Relaxed structures from a DFT study of Mn on Al's site at the Al core of the perfect 60° dislocation in AlAs (F-43m)

They can include metastable forms and reference structures, such as a clean host or a free molecule. Learned potentials proposed many of the starting structures, and made any amorphous part.

The defect in the dipole's cell (Al287As288Mn, net moment 4 μB), relaxed in r2SCAN:
576
Lattice="18.933 -19.7561 -0.9002 22.6942 19.7561 0.4501 0 0 16.0645" pbc="T T T"
As 24.812 -0.433 -0.28
As 23.005 -3.701 -0.026
Al 18.329 -2.87 -0.03
Al 25.321 -2.875 0.005
As 20.882 -6.99 0.148
Al 23.193 -6.163 0.124
As 16.082 -3.741 0.065
As 30.406 -3.426 0.133
As 20.665 -16.871 0.211
Al 23.035 -16.031 0.208
As 23.205 -13.563 0.231
Al 25.564 -12.76 0.244
As 25.626 -10.271 0.217
Al 20.94 -9.452 0.214
As 27.983 -6.898 0.188
Al 16.266 -6.189 0.216
Al 30.329 -5.95 0.234
Al 16.129 -16.06 0.27
As 16.289 -13.603 0.328
Al 18.59 -12.749 0.264
As 18.634 -10.29 0.264
Al 27.967 -9.412 0.254
As 11.141 -0.631 0.33
Al 14.07 -9.496 0.385
As 14.01 -7.066 0.39
Al 11.622 -3.017 0.416
Al 32.882 -2.787 0.428
As 11.782 -10.307 0.514
Al 9.458 -6.378 0.622
As 40.482 -0.437 0.612
Al 35.95 0.424 0.649
As 7.14 -7.061 0.73
As 9.448 -3.989 0.75
As 33.563 -0.377 0.706
As 36.518 2.846 0.785
Al 5.167 -2.84 0.885
Al 34.488 7.035 0.903
Al 8.22 0.341 1.042
Al 32.188 3.94 0.952
As 32.171 6.343 1.006
As 5.773 -0.429 1.071
Al 1.221 0.449 1.055
As 8.862 2.762 1.127
As 29.93 3.115 1.063
Al 29.844 10.281 1.108
As 11.333 6.025 1.237
Al 27.58 7.082 1.176
As 13.677 9.462 1.246
As 27.542 9.506 1.201
Al 11.361 3.485 1.262
As 25.324 6.196 1.297
Al 13.668 6.949 1.303
As 20.685 9.451 1.33
Al 16.024 10.284 1.311
Al 22.991 10.294 1.299
As 16.095 12.767 1.314
As 23.05 12.753 1.331
Al 25.354 13.611 1.288
As 16.254 2.852 1.433
Al 25.455 3.749 1.358
As 18.415 6.158 1.37
Al 20.725 6.989 1.358
Al 18.452 13.571 1.352
As 18.664 16.035 1.413
As 25.541 16.066 1.369
Al 21.035 16.885 1.418
As 23.214 2.86 1.456
Al 18.567 3.694 1.457
As 14.421 -0.514 1.555
Al 16.669 0.403 1.638
As 21.351 -0.435 1.714
As 28.203 -0.347 1.682
Al 23.623 0.419 1.693
As 19.509 -3.71 2.002
As 26.577 -3.636 2.025
Al 21.794 -2.877 1.961
Al 30.194 0.899 2
As 24.4 -6.981 2.143
Al 19.705 -6.167 2.147
Al 14.919 -2.912 2.059
Al 19.545 -16.035 2.225
Al 22.05 -12.738 2.238
As 22.105 -10.273 2.223
Al 24.434 -9.45 2.214
As 17.421 -7.01 2.225
Al 26.718 -6.09 2.161
Mn 29 -2.769 2.154
As 17.217 -16.907 2.264
As 19.723 -13.575 2.264
Al 15.188 -12.751 2.348
As 29.128 -10.312 2.276
Al 17.49 -9.462 2.276
As 31.487 -6.879 2.278
As 15.205 -10.31 2.378
Al 12.863 -6.273 2.413
Al 33.866 -6.128 2.416
As 12.741 -3.852 2.401
Al 10.63 -9.538 2.542
As 34.035 -3.651 2.464
Al 36.461 -2.873 2.522
As 10.602 -7.132 2.605
As 37.024 -0.446 2.642
Al 39.394 0.418 2.625
Al 6.051 -6.217 2.762
Al 8.444 -3.101 2.798
Al 32.613 0.673 2.75
Al 35.507 3.769 2.812
As 6.134 -3.781 2.869
As 33.217 3.043 2.932
As 35.588 6.2 2.891
Al 31.03 7.103 3.034
As 9.027 -0.728 3.088
As 2.313 -0.407 3.053
Al 4.697 0.442 3.08
As 5.245 2.874 3.11
Al 7.676 3.632 3.134
Al 28.772 3.9 3.097
As 30.997 9.513 3.095
As 7.79 6.124 3.155
As 28.738 6.313 3.165
Al 10.161 6.921 3.225
Al 26.412 10.316 3.225
Al 12.513 10.354 3.234
As 12.666 2.744 3.3
As 14.888 6.138 3.33
Al 24.174 7.014 3.311
As 17.197 9.451 3.326
As 24.127 9.465 3.3
Al 19.527 10.275 3.339
As 26.443 12.756 3.279
Al 21.925 13.583 3.348
As 26.596 2.921 3.371
Al 14.996 3.655 3.403
As 21.891 6.163 3.369
Al 17.22 6.976 3.366
As 19.598 12.741 3.357
As 22.139 16.043 3.414
Al 24.474 16.919 3.392
Al 13.139 0.286 3.465
As 19.768 2.863 3.487
Al 22.052 3.705 3.453
Al 27.042 0.5 3.65
As 17.88 -0.435 3.69
As 24.814 -0.433 3.741
Al 20.156 0.416 3.687
As 23.002 -3.701 4.007
Al 18.331 -2.87 3.99
Al 25.32 -2.879 3.974
Al 23.192 -6.164 4.132
As 16.087 -3.742 4.088
As 20.664 -16.871 4.224
Al 23.035 -16.031 4.217
As 23.205 -13.563 4.244
As 25.626 -10.272 4.229
Al 20.94 -9.452 4.227
As 20.881 -6.989 4.163
As 27.987 -6.898 4.186
Al 16.267 -6.189 4.234
As 30.452 -3.459 4.223
Al 16.13 -16.06 4.284
As 16.289 -13.604 4.342
Al 25.565 -12.762 4.254
Al 18.59 -12.749 4.279
As 18.633 -10.289 4.279
Al 27.968 -9.414 4.263
Al 30.344 -5.975 4.282
Al 14.07 -9.499 4.399
As 14.012 -7.07 4.401
Al 11.625 -3.019 4.427
As 11.125 -0.64 4.366
As 11.781 -10.309 4.528
Al 32.905 -2.798 4.498
Al 9.458 -6.379 4.639
As 40.479 -0.436 4.623
As 7.14 -7.063 4.747
As 33.574 -0.379 4.714
Al 35.957 0.423 4.66
As 9.45 -3.992 4.768
As 36.519 2.846 4.8
Al 5.165 -2.84 4.9
Al 34.486 7.033 4.917
Al 32.183 3.937 4.963
As 32.168 6.34 5.02
As 5.762 -0.428 5.099
Al 8.204 0.344 5.096
Al 1.218 0.449 5.06
As 29.919 3.116 5.082
Al 29.844 10.279 5.124
As 8.857 2.762 5.15
Al 27.581 7.079 5.191
As 27.542 9.503 5.217
Al 11.356 3.478 5.271
As 11.332 6.02 5.252
As 25.324 6.195 5.316
Al 13.666 6.946 5.316
As 13.676 9.46 5.26
As 20.684 9.45 5.346
Al 16.023 10.283 5.327
Al 22.99 10.294 5.316
As 16.094 12.766 5.329
As 23.049 12.753 5.346
Al 25.353 13.61 5.303
As 16.249 2.848 5.448
Al 25.456 3.75 5.375
As 18.413 6.156 5.385
Al 20.724 6.988 5.374
Al 18.451 13.571 5.368
As 18.661 16.035 5.425
As 25.54 16.066 5.386
Al 21.031 16.885 5.429
As 23.215 2.861 5.474
Al 18.563 3.691 5.472
As 14.406 -0.519 5.579
As 21.357 -0.435 5.733
As 28.265 -0.384 5.712
Al 16.659 0.399 5.655
Al 23.626 0.421 5.708
As 19.511 -3.711 6.023
As 26.636 -3.648 6.037
Al 21.793 -2.876 5.983
Al 30.25 0.903 5.986
Al 14.921 -2.912 6.08
Al 29.009 -2.785 6.093
Al 19.547 -16.033 6.24
As 22.109 -10.268 6.237
Al 24.44 -9.445 6.225
As 17.424 -7.01 6.242
As 24.408 -6.969 6.155
Al 19.707 -6.167 6.163
Al 26.741 -6.124 6.171
As 17.218 -16.905 6.28
As 19.725 -13.573 6.279
Al 22.052 -12.735 6.252
As 29.126 -10.315 6.289
Al 17.492 -9.462 6.292
As 31.499 -6.908 6.308
Al 15.191 -12.753 6.363
As 15.209 -10.314 6.39
Al 12.865 -6.288 6.425
Al 33.876 -6.142 6.44
As 12.746 -3.868 6.407
As 34.069 -3.663 6.502
Al 36.485 -2.874 6.548
Al 10.63 -9.545 6.557
As 10.602 -7.139 6.62
Al 39.399 0.42 6.641
As 37.028 -0.444 6.657
Al 6.05 -6.221 6.776
Al 8.443 -3.108 6.814
Al 32.65 0.684 6.756
Al 35.512 3.774 6.825
As 6.134 -3.783 6.885
As 33.221 3.055 6.946
As 35.59 6.203 6.905
Al 31.029 7.099 7.05
As 9.028 -0.736 7.145
As 2.29 -0.406 7.066
Al 4.66 0.453 7.082
As 5.238 2.878 7.125
Al 7.669 3.642 7.147
Al 28.775 3.9 7.118
As 30.996 9.509 7.111
As 7.786 6.13 7.17
As 28.737 6.311 7.182
Al 10.159 6.919 7.237
Al 26.411 10.314 7.24
As 12.661 2.743 7.321
As 14.885 6.135 7.345
Al 24.174 7.013 7.328
As 17.196 9.448 7.341
As 24.126 9.464 7.316
Al 12.517 10.332 7.258
As 26.441 12.754 7.295
As 26.607 2.9 7.378
Al 14.997 3.654 7.419
As 21.891 6.162 7.385
Al 17.219 6.973 7.381
Al 19.526 10.273 7.354
As 19.596 12.74 7.372
Al 21.923 13.583 7.363
As 22.131 16.042 7.428
Al 24.463 16.918 7.403
Al 13.159 0.299 7.506
As 19.768 2.862 7.502
Al 22.051 3.705 7.469
As 17.886 -0.437 7.701
Al 20.161 0.417 7.703
Al 27.06 0.481 7.682
As 24.827 -0.435 7.755
As 23.031 -3.702 8.014
Al 18.334 -2.871 8.01
Al 25.349 -2.869 8.006
Al 23.2 -6.166 8.149
As 16.089 -3.741 8.107
As 20.662 -16.87 8.241
Al 23.031 -16.028 8.234
As 25.622 -10.271 8.245
Al 20.943 -9.451 8.243
As 20.887 -6.987 8.179
As 27.978 -6.914 8.21
As 30.366 -3.429 8.199
Al 16.132 -16.058 8.3
As 23.203 -13.561 8.261
Al 25.561 -12.76 8.271
Al 18.592 -12.748 8.294
As 18.636 -10.288 8.295
Al 27.967 -9.43 8.28
Al 16.27 -6.191 8.251
Al 30.322 -5.992 8.277
As 16.29 -13.601 8.359
Al 14.074 -9.511 8.413
As 14.019 -7.084 8.409
Al 11.634 -3.073 8.439
As 11.147 -0.689 8.396
As 11.782 -10.313 8.543
Al 32.905 -2.772 8.485
As 40.478 -0.435 8.643
Al 9.457 -6.397 8.655
As 33.574 -0.367 8.733
Al 35.966 0.428 8.676
As 7.136 -7.069 8.762
As 9.446 -4.008 8.782
As 36.52 2.85 8.816
Al 5.149 -2.846 8.907
Al 34.487 7.029 8.933
Al 32.185 3.937 8.982
As 32.168 6.339 9.037
As 5.707 -0.422 9.104
Al 8.109 0.371 9.083
Al 1.214 0.451 9.082
As 29.922 3.115 9.102
Al 29.841 10.272 9.139
As 8.842 2.765 9.165
Al 27.579 7.076 9.207
As 27.539 9.5 9.233
Al 11.347 3.485 9.284
As 11.328 6.022 9.268
As 25.326 6.183 9.328
Al 13.667 6.939 9.334
As 13.679 9.451 9.282
Al 16.027 10.276 9.346
Al 22.988 10.294 9.33
Al 25.349 13.608 9.316
Al 25.463 3.735 9.386
As 18.413 6.157 9.4
Al 20.724 6.987 9.389
As 20.683 9.45 9.361
As 16.1 12.759 9.351
As 23.046 12.752 9.361
Al 18.456 13.568 9.387
As 25.527 16.064 9.398
As 16.252 2.85 9.464
As 23.218 2.857 9.487
Al 18.566 3.693 9.488
As 18.671 16.032 9.451
Al 21.039 16.885 9.45
As 14.426 -0.511 9.602
As 21.363 -0.437 9.746
Al 16.683 0.403 9.668
Al 23.633 0.418 9.728
As 28.263 -0.372 9.751
As 19.524 -3.71 10.036
Al 21.811 -2.877 9.995
Al 30.251 0.913 10.028
As 26.626 -3.651 10.07
Al 14.93 -2.913 10.101
Al 28.978 -2.768 10.131
Al 24.44 -9.447 10.245
As 24.407 -6.97 10.175
Al 19.711 -6.167 10.18
Al 26.739 -6.129 10.198
As 17.218 -16.904 10.297
Al 19.547 -16.033 10.258
As 19.725 -13.572 10.296
Al 22.052 -12.735 10.271
As 22.109 -10.268 10.255
As 29.126 -10.315 10.309
Al 17.494 -9.463 10.308
As 17.427 -7.011 10.258
As 31.489 -6.889 10.314
Al 15.192 -12.75 10.381
As 15.209 -10.311 10.412
Al 12.876 -6.324 10.437
As 12.768 -3.906 10.412
Al 33.872 -6.137 10.451
As 34.043 -3.657 10.502
Al 10.629 -9.554 10.573
As 10.604 -7.149 10.636
Al 36.476 -2.871 10.558
As 37.026 -0.443 10.676
Al 39.398 0.421 10.66
Al 6.041 -6.232 10.79
Al 8.41 -3.144 10.814
Al 32.653 0.688 10.783
Al 35.516 3.776 10.844
As 6.103 -3.794 10.896
As 35.592 6.205 10.923
As 33.224 3.059 10.964
As 8.873 -0.732 11.126
As 2.289 -0.405 11.088
Al 4.655 0.461 11.114
As 5.236 2.884 11.143
Al 28.774 3.901 11.138
Al 31.029 7.097 11.067
As 30.994 9.506 11.127
Al 7.664 3.65 11.166
As 7.784 6.135 11.188
As 28.736 6.312 11.198
As 12.66 2.786 11.347
Al 10.157 6.92 11.256
Al 24.173 7.011 11.338
As 24.123 9.462 11.329
Al 12.514 10.34 11.269
Al 26.408 10.31 11.256
As 26.433 12.749 11.31
As 26.606 2.901 11.398
Al 15.014 3.667 11.44
As 14.89 6.141 11.364
As 21.89 6.16 11.399
Al 17.225 6.975 11.399
As 17.2 9.448 11.36
Al 19.53 10.273 11.372
As 19.601 12.738 11.39
Al 21.927 13.582 11.381
As 22.139 16.042 11.448
Al 24.469 16.918 11.424
Al 13.228 0.385 11.521
As 19.768 2.862 11.516
Al 22.052 3.703 11.483
As 17.889 -0.437 11.717
Al 20.163 0.416 11.717
Al 27.056 0.485 11.725
As 24.824 -0.434 11.778
As 11.146 -0.817 11.928
As 23.03 -3.701 12.034
Al 18.339 -2.871 12.02
Al 25.348 -2.867 12.046
As 16.095 -3.746 12.12
As 20.887 -6.988 12.196
As 27.977 -6.912 12.232
Al 23.2 -6.165 12.172
As 30.36 -3.422 12.201
As 20.662 -16.87 12.26
Al 16.133 -16.058 12.318
Al 23.031 -16.028 12.257
As 23.203 -13.561 12.279
Al 25.561 -12.76 12.292
Al 18.592 -12.748 12.312
As 18.636 -10.288 12.312
As 25.622 -10.27 12.264
Al 20.943 -9.451 12.262
Al 27.967 -9.428 12.301
Al 16.271 -6.196 12.267
Al 30.32 -5.987 12.297
As 16.291 -13.601 12.377
Al 14.073 -9.505 12.436
As 14.016 -7.076 12.443
Al 11.609 -3.166 12.434
Al 32.902 -2.771 12.504
As 11.782 -10.311 12.562
Al 9.449 -6.411 12.667
As 40.477 -0.435 12.662
Al 35.965 0.427 12.697
As 7.129 -7.074 12.777
As 9.408 -4.022 12.791
As 33.574 -0.367 12.755
As 36.521 2.849 12.833
Al 5.157 -2.846 12.935
Al 32.185 3.939 13.001
Al 34.487 7.031 12.951
As 5.726 -0.419 13.124
Al 8.129 0.389 13.144
Al 1.214 0.452 13.104
As 29.921 3.116 13.119
As 32.169 6.341 13.055
As 8.85 2.779 13.179
Al 27.578 7.077 13.224
As 27.537 9.5 13.249
Al 29.839 10.268 13.156
Al 11.359 3.506 13.33
As 11.329 6.035 13.289
As 25.322 6.193 13.341
As 13.679 9.458 13.293
Al 22.991 10.292 13.347
Al 25.352 13.609 13.336
Al 25.453 3.748 13.398
As 18.415 6.156 13.418
Al 13.671 6.946 13.353
Al 20.726 6.987 13.406
As 20.685 9.449 13.379
Al 16.027 10.28 13.359
As 16.098 12.763 13.362
As 23.049 12.751 13.379
Al 18.456 13.569 13.4
As 25.534 16.066 13.419
As 16.255 2.851 13.483
As 23.213 2.858 13.502
Al 18.57 3.692 13.505
As 18.671 16.033 13.457
Al 21.039 16.885 13.464
As 14.405 -0.511 13.596
Al 16.667 0.401 13.677
Al 23.623 0.418 13.748
As 21.354 -0.437 13.76
As 28.256 -0.371 13.783
As 19.512 -3.712 14.049
Al 21.794 -2.877 14.008
As 26.633 -3.642 14.098
Al 14.918 -2.917 14.098
Al 30.24 0.915 14.056
As 24.408 -6.968 14.195
Al 19.708 -6.168 14.197
Al 26.74 -6.12 14.224
Al 29.002 -2.771 14.171
As 17.218 -16.904 14.315
Al 19.546 -16.033 14.276
As 19.725 -13.572 14.314
Al 22.052 -12.735 14.289
As 22.11 -10.268 14.272
As 29.126 -10.31 14.328
Al 17.492 -9.464 14.325
Al 24.44 -9.444 14.266
As 17.425 -7.012 14.275
As 31.491 -6.894 14.327
Al 15.191 -12.751 14.399
As 15.208 -10.311 14.43
Al 12.864 -6.282 14.462
Al 33.871 -6.135 14.463
As 12.739 -3.854 14.453
As 34.063 -3.658 14.507
Al 10.631 -9.543 14.591
Al 36.482 -2.873 14.569
As 10.602 -7.136 14.654
As 37.025 -0.443 14.696
Al 39.396 0.42 14.68
Al 6.05 -6.22 14.809
Al 8.443 -3.107 14.844
Al 32.645 0.687 14.804
As 6.134 -3.78 14.916
Al 35.515 3.775 14.861
As 35.591 6.204 14.94
As 33.225 3.058 14.981
As 9.053 -0.735 15.09
As 2.3 -0.406 15.104
Al 4.674 0.451 15.144
Al 31.03 7.102 15.085
As 30.997 9.512 15.144
As 5.241 2.879 15.161
Al 7.671 3.646 15.192
Al 28.773 3.907 15.157
As 7.787 6.133 15.206
As 28.737 6.318 15.214
Al 10.158 6.926 15.281
As 24.127 9.464 15.347
Al 12.515 10.343 15.282
Al 26.412 10.315 15.274
As 26.442 12.755 15.328
As 12.672 2.751 15.354
As 26.595 2.93 15.406
As 14.89 6.141 15.38
As 21.891 6.162 15.417
Al 17.223 6.976 15.415
Al 24.174 7.013 15.358
As 17.199 9.451 15.375
Al 19.528 10.275 15.387
As 19.599 12.74 15.406
Al 21.925 13.583 15.397
Al 24.469 16.919 15.443
Al 13.166 0.298 15.526
As 19.769 2.862 15.534
Al 15.003 3.661 15.455
Al 22.052 3.704 15.501
As 22.136 16.043 15.464
As 17.877 -0.436 15.731
Al 20.154 0.414 15.732
Al 27.032 0.524 15.743
